| compound | symmetry | case | theory | remark | result |
|---|---|---|---|---|---|
| Fe3NiP2 | Pmc2_1 | - | DFT (r2SCAN) | the magnetic order is undecided | net magnetic moment μ 0.7 μ_B/atom |
| AuBaGeZn2 | I4mm | - | DFT (r2SCAN) | - | net magnetic moment μ 0.0 μ_B/atom |
| HgMgTe2 | I-42d | temperature: 600, bands: hse06, carriers: electrons, doping: 19 | AMSET without the carriers' screening of phonons (r²SCAN's bands fitted to HSE06's, with spin-orbit coupling) | - | Seebeck coefficient calculated with AMSET at 600 K and an electron concentration of 10¹⁹ cm⁻³ -146 μV K⁻¹; AMSET power factor at 600 K and optimal electron doping 2.9 μW/(cm K²); n-type PF_max at 600 K (AMSET, best axis) 3.0 μW/(cm K²); best-to-worst-axis S²σ ratio at 600 K from AMSET, at the electron concentration that maximizes the best-axis S²σ 1.1; peak n-type ZT at 600 K with an assumed lattice thermal conductivity 0.15 |
| Rb3Li2Sn9 | Immm | - | DFT (r2SCAN) | - | formation energy from the elements -0.2 eV/atom |
| MoO7P2 | C2 | - | r²SCAN+U | without scattering by spins | κL along a at 300 K (BTE, r2SCAN+U) 10.23 W/m-K; r2SCAN+U phonon thermal conductivity in the b direction at 300 K from the Boltzmann transport equation 4.43 W/m-K; κL along c at 300 K (r2SCAN+U, phonon BTE) 9.64 W/m-K; lattice thermal conductivity along the most conductive direction at 300 K (BTE, r2SCAN+U) 11.13 W/m-K; r2SCAN+U BTE mean phonon thermal conductivity at 300 K neglecting phonon-isotope scattering 7.95 W/m-K |
| CuNi3O6 | Cmmm | - | r²SCANh | - | density 6.20 g cm⁻³; decomposition energy (negative if stable) 137 meV/atom |
| F6MgNi2(2-1-12) surface | P-31m | - | r²SCAN+U | - | specific surface energy 0.8 J/m² |
| In2GeS4 | C2/m | - | DFT (r2SCAN) | - | density 4.57 g cm⁻³; decomposition energy (negative if stable) 80 meV/atom; E_coh 3.48 eV/atom |